DFT results

With r²SCAN, we obtain for TaRhSi (Pnma) a unscreened plasma energy of free electrons of 1.76 eV, a least unscreened plasma energy over polarisations of 1.62 eV, a lowest plasmon of 22.53 eV, a sunlight absorbed by an opaque piece of 45 %, a daylight through a 10 nm film of 18 % and a width of hyperbolic range of 0.00 eV.